r²SCAN-D4/SMD//B3LYP-D4 run on aqueous oxidation of the Si-H bond of SiH(SiH3)2-H (a cluster model of silicon) by H2O2 with H3O⁺, 3 further explicit waters, etchant at 1 mol/L, its parts already together, one-step oxidation (remark: this method missed its lab check) finished: Gibbs free energy of the reactant complex relative to the separated reactants at 25 °C = 22.7 kJ mol⁻¹, Gibbs energy barrier at 25 °C measured from the free reactants (Si-H and O-O bond scission, Si-O and H-O bond formation, transfer of 2 H) = 86.8 kJ mol⁻¹, relative Gibbs energy of the post-reaction complex (25 °C, separated reactants as zero) = -391.2 kJ mol⁻¹
DLPNO-CCSD(T)/CBS//B3LYP-D4 plus ωB97M-V/SMD solvation run on Si-Si bond cleavage in SiH2(SiH3)-SiH3 (a cluster model of silicon) by F⁻ in aqueous solution, no further explicit waters, etchant at 1 mol/L (remark: this method missed its lab check; with so few waters the separated reactants lie too high, so the etchant seems too reactive) finished: Gibbs free energy of the reactant complex relative to the separated reactants at 25 °C = 16.5 kJ mol⁻¹, relative Gibbs energy of the post-reaction complex (25 °C, separated reactants as zero) = 19.3 kJ mol⁻¹
PBE0-D3(BJ)/SMD//B3LYP-D4 run on NH3-induced splitting of Si(OH)2F-OSi(OH)3 (SiO2 model cluster) at its Si–O bond under aqueous conditions, 3 further explicit waters, etchant at 1 mol/L, associative path (remark: this method missed its lab check) finished: Gibbs free energy of the reactant complex relative to the separated reactants at 25 °C = -5.6 kJ mol⁻¹, Gibbs energy of activation Δ‡G for TS1 measured from the isolated reactants (formation of the Si-N bond, 25 °C) = 33.5 kJ mol⁻¹, ΔG(INT1, adduct) at 25 °C relative to separated reactants = 12.4 kJ mol⁻¹, Gibbs energy of the Si–O bond-forming transition state (TS2) at 25 °C measured from the reactants at infinite separation = 59.9 kJ mol⁻¹, Gibbs free energy of the second intermediate (adduct) relative to the separated reactants at 25 °C = 50.8 kJ mol⁻¹, TS3 Gibbs energy vs. free reactants (3 H transfers, 25 °C) = 81.8 kJ mol⁻¹
LC-ωPBE-D3(BJ)/SMD//B3LYP-D4 run on HF-induced splitting of SiH2(OH)-SnH3 (SiGeSn model cluster) at its Si–Sn bond under aqueous conditions, 3 further explicit waters, etchant at 1 mol/L, associative path (remark: this method missed its lab check) finished: Gibbs free energy of the reactant complex relative to the separated reactants at 25 °C = 21.8 kJ mol⁻¹, ΔG(INT1, adduct) at 25 °C relative to separated reactants = 57.1 kJ mol⁻¹, Gibbs free energy of the second intermediate (adduct) relative to the separated reactants at 25 °C = 12.9 kJ mol⁻¹, Gibbs energy ΔG at 25 °C of transition state 3 (silicon–tin bond cleavage accompanied by hydrogen transfer) referenced to infinitely separated reactants = 51.2 kJ mol⁻¹, free energy of the third intermediate, with the bond cleaved and a new group attached to the centre, with respect to the isolated reactants at 25 °C = 45.7 kJ mol⁻¹, ΔG‡ of TS4 (H transfer) measured from the separated reactants at 25 °C = 38.6 kJ mol⁻¹
ωB97M-V/SMD//B3LYP-D4 run on H3PO4-induced splitting of Si(OH)3-OSi(OH)3 (SiO2 model cluster) at its Si–O bond under aqueous conditions, 3 further explicit waters, etchant at 1 mol/L, associative path (remark: this method missed its lab check) finished: Gibbs free energy of the reactant complex relative to the separated reactants at 25 °C = 15.5 kJ mol⁻¹, ΔG(INT1, adduct) at 25 °C relative to separated reactants = 61.3 kJ mol⁻¹, Gibbs free energy of the second intermediate (adduct) relative to the separated reactants at 25 °C = 74.7 kJ mol⁻¹, relative Gibbs energy of the post-reaction complex (25 °C, separated reactants as zero) = 19.8 kJ mol⁻¹
ωB97M-V/SMD//B3LYP-D4 run on the aqueous cleavage of the Nb-N bond of NbO(OH)2-NHNbO(OH)2 (a cluster model of the oxidised surface of a nitride of Nb) by water, 3 further explicit waters, in pure water, hydrolysis (remark: this method missed its lab check; includes the metal's uptake of water; the metal may hold too few waters; forms with a further bridge, which can be much lower, were left out) finished: Gibbs free energy of the reactant complex relative to the separated reactants at 25 °C = -54.7 kJ mol⁻¹, Gibbs free energy of activation for Nb–N bond cleavage at 25 °C relative to the separated reactants = -30.7 kJ mol⁻¹, relative Gibbs energy of the post-reaction complex (25 °C, separated reactants as zero) = -105.5 kJ mol⁻¹
DLPNO-CCSD(T)/CBS//B3LYP-D4 plus ωB97M-V/SMD solvation run on the aqueous cleavage of the Si-O bond of SiH(OH)2-OSiH3 (a cluster model of hydrogen silsesquioxane) by acid hydrolysis with H3O⁺, 3 further explicit waters, etchant at 1 mol/L, associative path (remark: this method missed its lab check; probably too high, as the hydronium must stay beside the bond) finished: Gibbs free energy of the reactant complex relative to the separated reactants at 25 °C = 37.8 kJ mol⁻¹, ΔG‡(TS1) vs. separated reactants (Si–O formation + H transfer, 25 °C) = 89.2 kJ mol⁻¹, Gibbs free energy of the intermediate (adduct) relative to the separated reactants at 25 °C = 83.0 kJ mol⁻¹, free energy of the second transition state (Si–O bond breaking and hydrogen transfer) with respect to the isolated reactants at 25 °C = 89.4 kJ mol⁻¹, relative Gibbs energy of the post-reaction complex (25 °C, separated reactants as zero) = 51.5 kJ mol⁻¹
ωB97M-V/SMD//B3LYP-D4 run on the aqueous cleavage of the Si-N bond of Si(OPO(OH)2)(OH)2-NHSiH3 (a cluster model of nitride in phosphoric acid) by HF, 3 further explicit waters, etchant at 1 mol/L, associative path (remark: this method missed its lab check) finished: Gibbs free energy of the reactant complex relative to the separated reactants at 25 °C = -9.1 kJ mol⁻¹, Gibbs energy of activation Δ‡G for TS1 measured from the isolated reactants (formation of the Si-F bond, 25 °C) = 14.5 kJ mol⁻¹, Gibbs free energy of the intermediate (adduct) relative to the separated reactants at 25 °C = -39.4 kJ mol⁻¹, G(TS2) − G(separated reactants) for the Si–N bond-breaking step at 25 °C = -26.6 kJ mol⁻¹, relative Gibbs energy of the post-reaction complex (25 °C, separated reactants as zero) = -72.4 kJ mol⁻¹
LC-ωPBE-D3(BJ)/SMD//B3LYP-D4 run on aqueous oxidation of the Si-Si bond of SiF-Si across the dimer of a nine-atom cage cut from Si(100) and capped with H (a cluster model of silicon) by H2O2, 3 further explicit waters, etchant at 1 mol/L, multistep oxidation (remark: this method missed its lab check) finished: Gibbs free energy of the reactant complex relative to the separated reactants at 25 °C = 32.3 kJ mol⁻¹, Gibbs free energy of the intermediate (adduct) relative to the separated reactants at 25 °C = 81.6 kJ mol⁻¹, Gibbs free energy of TS2 (Si–O bond formation, Si–Si and O–O bond cleavage, 2 H transfers) relative to the separated reactants at 25 °C = 105.5 kJ mol⁻¹, relative Gibbs energy of the post-reaction complex (25 °C, separated reactants as zero) = -473.5 kJ mol⁻¹
PBE0-D3(BJ)/SMD//B3LYP-D4 run on H3PO4-induced splitting of GaCl2(H2O)-PH2 (GaP model cluster) at its Ga–P bond under aqueous conditions, 3 further explicit waters, etchant at 1 mol/L, a path on which the metal first binds the new group (remark: this method missed its lab check; includes the metal's uptake of water; the metal may hold too few waters) finished: Gibbs free energy of the reactant complex relative to the separated reactants at 25 °C = -3.1 kJ mol⁻¹, Gibbs energy of activation Δ‡G for TS1 measured from the isolated reactants (formation of the Ga-O bond, 25 °C) = 37.4 kJ mol⁻¹, free energy of intermediate 1 (bond not yet cleaved, new ligand other than water bound to the metal) at 25 °C with respect to the separated reactants = -26.2 kJ mol⁻¹, ΔG‡ of TS2 (2 H transfers) measured from the separated reactants at 25 °C = 14.2 kJ mol⁻¹, free energy of intermediate 2, with the bond unbroken and a new non-aqua ligand on the metal centre, relative to the isolated reactants at 25 °C = -12.4 kJ mol⁻¹, Gibbs free energy of TS3 (Ga-P bond cleavage) relative to the separated reactants at 25 °C = 6.7 kJ mol⁻¹
ωB97M-V/C-PCM//B3LYP-D4 run on rupture of the Si–N bond of SiF3-NHSiH3 (a molecular model of silicon nitride) by the HF2⁻ anion together with the NH4⁺ cation in water, 3 further explicit waters, etchant at 1 mol/L, its parts already together, associative path (remark: this method missed its lab check) finished: Gibbs free energy of the reactant complex relative to the separated reactants at 25 °C = 29.6 kJ mol⁻¹, ΔG(INT1, adduct) at 25 °C relative to separated reactants = -12.9 kJ mol⁻¹, ΔG‡ of TS2 (2 H transfers) measured from the separated reactants at 25 °C = 18.5 kJ mol⁻¹, Gibbs free energy of the second intermediate (adduct) relative to the separated reactants at 25 °C = -3.2 kJ mol⁻¹, ΔG‡ for Si-F bond formation via TS3 measured from the separated reactants at 25 °C = 3.3 kJ mol⁻¹, ΔG(separated reactants → adduct IM3) at 25 °C = -77.8 kJ mol⁻¹
LC-ωPBE-D3(BJ)/SMD//B3LYP-D4 run on reaction in which H2O2 keeps its own O–O bond while splitting the Ti–O bond of Ti(OH)3–OSi(OH)3 (a cluster model of titanium silicate) in water, 3 further explicit waters, etchant at 1 mol/L, a path on which the metal first binds the new group (remark: this method missed its lab check; includes the metal's uptake of water; the metal may hold too few waters; forms with a further bridge, which can be much lower, were left out) finished: Gibbs free energy of the reactant complex relative to the separated reactants at 25 °C = 13.4 kJ mol⁻¹, Gibbs energy of activation Δ‡G for TS1 measured from the isolated reactants (formation of the Ti-O bond, 25 °C) = 49.1 kJ mol⁻¹, relative free energy of the pre-cleavage intermediate carrying a new non-aqua ligand on the metal (25 °C, sum of isolated reactants set to zero) = 45.0 kJ mol⁻¹, G(TS2) − G(separated reactants) for the Ti–O bond-breaking step at 25 °C = 48.9 kJ mol⁻¹, relative Gibbs energy of the post-reaction complex (25 °C, separated reactants as zero) = 5.7 kJ mol⁻¹
PBE0-D3(BJ)/SMD//B3LYP-D4 run on aqueous oxidation of the Si-Si bond of SiH2(OH)-SiH2PH2 (a cluster model of phosphorus-doped silicon) by HO2⁻, 3 further explicit waters, etchant at 1 mol/L, multistep oxidation (remark: this method missed its lab check) finished: Gibbs free energy of the reactant complex relative to the separated reactants at 25 °C = -17.5 kJ mol⁻¹, Gibbs energy of activation Δ‡G for TS1 measured from the isolated reactants (formation of the Si-O bond, 25 °C) = 23.1 kJ mol⁻¹, Gibbs free energy of the intermediate (adduct) relative to the separated reactants at 25 °C = 0.7 kJ mol⁻¹, ΔG(TS2) vs. separated reactants (Si–O formation, Si–Si and O–O scission, H transfer, 25 °C) = 6.3 kJ mol⁻¹, relative Gibbs energy of the post-reaction complex (25 °C, separated reactants as zero) = -519.2 kJ mol⁻¹
LC-ωPBE-D3(BJ)/SMD//B3LYP-D4 run on aqueous cleavage of the Si-O bond of Si(OCH3)2(CH2OC(O)(CH2CH2CH3))-OCH3 by OH⁻, 3 further explicit waters, etchant at 1 mol/L, associative path (remark: this method missed its lab check) finished: Gibbs free energy of the reactant complex relative to the separated reactants at 25 °C = 38.2 kJ mol⁻¹, ΔG‡(TS1) vs. separated reactants (Si–O formation + H transfer, 25 °C) = 70.5 kJ mol⁻¹, Gibbs free energy of the intermediate (adduct) relative to the separated reactants at 25 °C = 17.9 kJ mol⁻¹, free energy of the second transition state (Si–O bond breaking and hydrogen transfer) with respect to the isolated reactants at 25 °C = 40.9 kJ mol⁻¹, relative Gibbs energy of the post-reaction complex (25 °C, separated reactants as zero) = -12.4 kJ mol⁻¹
r²SCAN-D4/SMD//B3LYP-D4 run on aqueous wet-etch step in which water breaks the Ge-H bond of the germanium model cluster GeH(GeH3)2-H, no further explicit waters, etchant at 1 mol/L, direct path with no adduct (remark: this method missed its lab check) finished: Gibbs free energy of the reactant complex relative to the separated reactants at 25 °C = 12.0 kJ mol⁻¹, Gibbs free energy of activation for Ge–O bond formation, Ge–H bond cleavage and H transfer at 25 °C relative to the separated reactants = 201.3 kJ mol⁻¹, relative Gibbs energy of the post-reaction complex (25 °C, separated reactants as zero) = 14.8 kJ mol⁻¹
DLPNO-CCSD(T)/CBS//B3LYP-D4 plus ωB97M-V/SMD solvation run on aqueous-phase oxidation of Ga(OH)2(H2O)-AsH2 (a model cluster for GaAs) with H2O2 at the Ga-As bond, no further explicit waters, etchant at 1 mol/L, multistep oxidation (remark: this method missed its lab check; includes the metal's uptake of water; the metal may hold too few waters) finished: Gibbs free energy of the reactant complex relative to the separated reactants at 25 °C = 17.6 kJ mol⁻¹, Gibbs energy of the first transition state relative to the separated reactants (Ga-O forms, Ga-O breaks and H transfer, 25 °C) = 77.0 kJ/mol, relative free energy of the pre-cleavage intermediate carrying a new non-aqua ligand on the metal (25 °C, sum of isolated reactants set to zero) = 17.4 kJ mol⁻¹, Gibbs energy of the second transition state relative to the separated reactants (Ga-O forms, As-O forms, Ga-As breaks, O-O breaks and 2 H transfers, 25 °C) = 121.2 kJ/mol, relative Gibbs energy of the post-reaction complex (25 °C, separated reactants as zero) = -310.6 kJ mol⁻¹
ωB97M-V/SMD//B3LYP-D4 run on the aqueous cleavage of the Si-O bond of SiH3-OH by H3PO4, 3 further explicit waters, etchant at 1 mol/L, associative path (remark: this method missed its lab check) finished: Gibbs free energy of the reactant complex relative to the separated reactants at 25 °C = 14.7 kJ mol⁻¹, relative Gibbs free energy of TS1 (Si-O bond forming and 2 H transfers, 25 °C, separated reactants set to zero) = 60.1 kJ mol⁻¹, Gibbs free energy of the intermediate (adduct) relative to the separated reactants at 25 °C = 27.2 kJ mol⁻¹, relative Gibbs energy of the post-reaction complex (25 °C, separated reactants as zero) = 9.0 kJ mol⁻¹
r²SCAN-D4/SMD//B3LYP-D4 run on aqueous cleavage of the Sn-O bond of Sn(OH)3-OSi(OH)3 (a cluster model of a silicate of Sn) by water, 3 further explicit waters, in pure water, hydrolysis (remark: this method missed its lab check; includes the metal's uptake of water; the metal may hold too few waters; forms with a further bridge, which can be much lower, were left out) finished: Gibbs free energy of the reactant complex relative to the separated reactants at 25 °C = -54.3 kJ mol⁻¹, relative Gibbs energy of the post-reaction complex (25 °C, separated reactants as zero) = -29.2 kJ mol⁻¹
r²SCAN-D4/SMD//B3LYP-D4 run on the aqueous cleavage of the Si-O bond of Si(OSiH3)2(OH)-OSiH3 (a cluster model of SiO2) by water (helped by HF), 3 further explicit waters, etchant at 1 mol/L, associative path (remark: this method missed its lab check) finished: Gibbs free energy of the reactant complex relative to the separated reactants at 25 °C = 22.1 kJ mol⁻¹, Gibbs energy of activation Δ‡G for TS1 measured from the isolated reactants (formation of the Si-O bond, 25 °C) = 60.6 kJ mol⁻¹, Gibbs free energy of the intermediate (adduct) relative to the separated reactants at 25 °C = 55.7 kJ mol⁻¹, ΔG‡ of TS2 (Si–O scission with 2 H transfers, 25 °C) measured from the separated reactants = 75.7 kJ mol⁻¹, relative Gibbs energy of the post-reaction complex (25 °C, separated reactants as zero) = 32.8 kJ mol⁻¹
ωB97M-V/SMD//B3LYP-D4 run on Si–N bond cleavage in the silicon nitride cluster model Si(NHSiH3)3-NH2 by HF with H3PO4 in aqueous solution, 3 further explicit waters, etchant at 1 mol/L, its parts already together, associative path (remark: this method missed its lab check) finished: Gibbs free energy of the reactant complex relative to the separated reactants at 25 °C = -7.9 kJ mol⁻¹, Gibbs energy of activation Δ‡G for TS1 measured from the isolated reactants (formation of the Si-O bond, 25 °C) = 9.7 kJ mol⁻¹, ΔG(INT1, adduct) at 25 °C relative to separated reactants = -10.0 kJ mol⁻¹, G(TS2) − G(separated reactants) for H transfer at 25 °C = -3.8 kJ mol⁻¹, Gibbs free energy of the second intermediate (adduct) relative to the separated reactants at 25 °C = -25.4 kJ mol⁻¹, Gibbs free energy at 25 °C of the 3rd activated complex (Si-F bond making plus 2 hydrogen transfers) minus that of the isolated reactants = 14.2 kJ mol⁻¹
PBE0-D3(BJ)/SMD//B3LYP-D4 run on aqueous oxidation of the Ge-Ge bond of Ge(SiH3)2(OH)-GeH3 (a cluster model of SiGe) by HO2⁻, 3 further explicit waters, etchant at 1 mol/L, one-step oxidation (remark: this method missed its lab check) finished: Gibbs free energy of the reactant complex relative to the separated reactants at 25 °C = 4.9 kJ mol⁻¹, Gibbs energy of the transition state relative to the separated reactants (2 Ge-O bonds form, Ge-Ge breaks, O-O breaks and H transfer, 25 °C) = 68.6 kJ/mol, relative Gibbs energy of the post-reaction complex (25 °C, separated reactants as zero) = -333.7 kJ mol⁻¹
ωB97M-V/C-PCM//B3LYP-D4 run on oxidation of the Si-Ge bond in the SiGe cluster model SiH(GeH3)F-GeH3 by aqueous peracetic acid, 3 further explicit waters, etchant at 1 mol/L, multistep oxidation (remark: this method missed its lab check) finished: Gibbs free energy of the reactant complex relative to the separated reactants at 25 °C = 26.0 kJ mol⁻¹, Gibbs free energy of the intermediate (adduct) relative to the separated reactants at 25 °C = 48.8 kJ mol⁻¹, Gibbs energy of the second transition state relative to the separated reactants (Ge-O forms, Si-Ge breaks, O-O breaks and 2 H transfers, 25 °C) = 89.4 kJ/mol, relative Gibbs energy of the post-reaction complex (25 °C, separated reactants as zero) = -429.0 kJ mol⁻¹
r²SCAN-D4/SMD//B3LYP-D4 run on splitting of the Si–O linkage of SiF3-OSi(NH2)3 (a molecular model of silicon oxynitride) by the HF2⁻ anion in aqueous media, 3 further explicit waters, etchant at 1 mol/L, associative path (remark: this method missed its lab check) finished: Gibbs free energy of the reactant complex relative to the separated reactants at 25 °C = 13.0 kJ mol⁻¹, ΔG(INT1, adduct) at 25 °C relative to separated reactants = -34.7 kJ mol⁻¹, Gibbs energy of the Si–F bond-forming transition state (TS2) at 25 °C measured from the reactants at infinite separation = -6.5 kJ mol⁻¹, Gibbs free energy of the second intermediate (adduct) relative to the separated reactants at 25 °C = -43.9 kJ mol⁻¹, TS3 Gibbs energy vs. free reactants (3 H transfers, 25 °C) = -27.7 kJ mol⁻¹, ΔG(separated reactants → adduct IM3) at 25 °C = -48.3 kJ mol⁻¹
PBE0-D3(BJ)/SMD//B3LYP-D4 run on wet-etch reaction in which aqueous HF2⁻ breaks the Ge-Ge bond of germanium modeled as a GeHF2-GeH3 cluster, 3 further explicit waters, etchant at 1 mol/L, associative path (remark: this method missed its lab check) finished: Gibbs free energy of the reactant complex relative to the separated reactants at 25 °C = 29.2 kJ mol⁻¹, ΔG(INT1, adduct) at 25 °C relative to separated reactants = 16.7 kJ mol⁻¹, Gibbs free energy of the second intermediate (adduct) relative to the separated reactants at 25 °C = 64.5 kJ mol⁻¹, Gibbs energy of the third transition state relative to the separated reactants (Ge-Ge breaks, 25 °C) = 137.9 kJ/mol, free energy of the third intermediate, with the bond cleaved and a new group attached to the centre, with respect to the isolated reactants at 25 °C = 111.5 kJ mol⁻¹, ΔG_TS4 relative to the sum of the isolated reactants (transfer of 2 H, T = 25 °C) = 116.7 kJ mol⁻¹